Computed values

1. Co3AgCu2 (P3m1): r²SCAN volume 12 Å³ per atom